Simulation summary

| Crystal | Space group | Functional | Remark | Total magnetic moment per atom [μ_B/atom] |
|---|---|---|---|---|
| RbLaO2 | R-3m | r2SCAN | - | 0.00 |
| orthorhombic IrRuO$_{4}$ | Cmmm, no. 65 | r2SCAN | - | 0.00 |
| rhombohedral AlPt$_{6}$La$_{2}$ | R$\bar{3}$m, no. 166 | r2SCAN | - | 0.00 |
| monoclinic SbAsO$_{4}$ | P2$_{1}$/m, no. 11 | r2SCAN+rVV10 | - | 0.00 |
| tetragonal La$_{2}$O$_{2}$Te | I4/mmm, no. 139 | r2SCAN+rVV10 | - | 0.00 |
| CaGeO$_{3}$ garnet | - | r2SCAN | - | 0.00 |
| monoclinic MoHf$_{15}$O$_{32}$ | Cm, no. 8 | r2SCAN | the magnetic order is undecided | 0.04 |
| hexagonal V$_{7}$Ta$_{3}$Si$_{6}$ | P$\bar{6}$2m, no. 189 | r2SCAN | - | 0.20 |
| Ag2GaAlS4 | I-4 | HSE06 | - | 0.00 |
| rhombohedral CaZrS$_{3}$O$_{12}$ | R3c, no. 161 | HSE06 | - | 0.00 |
| monoclinic In$_{2}$Mg$_{2}$Te$_{5}$ | C2, no. 5 | r2SCAN | - | 0.00 |
| Y5AsSe4 | Immm | r2SCAN | - | 0.00 |
| trigonal Sn$_{5}$Bi$_{2}$S$_{8}$ | P$\bar{3}$m1, no. 164 | HSE06+D3 | - | 0.00 |
| cubic AlLa$_{3}$ | Pm$\bar{3}$m, no. 221 | r2SCAN | - | 0.00 |
| Zr7Pd16TlGa8 | Fm-3m | PBEsol | - | 0.00 |
| tetragonal SnHg$_{2}$SiP$_{4}$ | I$\bar{4}$, no. 82 | HSE06 | - | 0.00 |